Q: What does GGA-PBEsol give for Sr2Ca2Bi2Se [I4/mmm]?
A: The lowest optical phonon frequency at Γ (imaginary shown as negative) is 29.06 cm^-1.

Q: What does HSEsol give for MnRh5Cu2 [I4/mmm] (+1.6% biaxial strain in the (100) plane)?
A: The magnetic moment per atom is 0.40 μB per atom.

Q: What does rev-vdW-DF2 give for NbSe2 (niobium(IV) selenide) [P6_3mc] (+1% uniaxial strain along [11-20])?
A: The DOS near EF (about ±0.4 eV) is 0.746 states/eV per atom, the E_strained − E_unstrained is 0.764 meV per atom and the uniaxial stress (tension positive) is 1.220 GPa.

Q: What does GGA-PBEsol give for X2-yttrium oxyorthosilicate (+1% biaxial strain in the (010) plane)?
A: The conduction-band effective mass is 0.54 mₑ.

Q: What does GGA-PBEsol give for ordered Zn0.5Cd0.5As4 [P-1]?
A: The length of lattice vector a is 5.325 Å, the b is 5.422 Å, the unit-cell parameter c is 7.893 Å, the volumetric mass density is 5.720 g/cm^3 and the mean nearest-neighbor separation is 2.485 Å.

Task: estimate the PET-OMat-S (machine-learned potential) result for Ag2HgGeSe3Te [Cm].
Answer: heat of formation -0.18 eV per atom

Q: What does MACE-MPA-0 (machine-learned potential) give for PdNi5 [C2/m] (remark: without LO-TO splitting)?
A: The highest-frequency Γ mode without LO–TO splitting is 269 cm^-1.

Q: What does r²SCAN give for FePt2 [I41/amd] (spins alternating (110) planes)?
A: The volumetric mass density is 16.99 g/cm^3 and the mean nearest-neighbor separation is 2.708 Å.

Task: estimate the PET-MAD-S 1.6 (machine-learned potential) result for LaRhTl4Si2 [P4/mmm] (remark: doubtful: it relaxed to a cell whose proportions differ from the given one's by over 8%).
Answer: lowest optical phonon frequency at Γ (imaginary shown as negative) 36.44 cm^-1

Task: estimate the PBEsol+D3 result for a sheet of Sb2S3 (+1.6% uniaxial strain along a shortest lattice vector).
Answer: ionization energy 5.56 eV

Task: estimate the MACE-MPA-0+D3(BJ) (machine-learned potential) result for SrZrTi2O7 [C2].
Answer: heat of formation -3.32 eV per atom

Q: What does PBEsol+SOC give for CoIr3 [Pm-3m] (-2.4% biaxial strain in the (001) plane)?
A: The computed bandgap is 0.00 eV.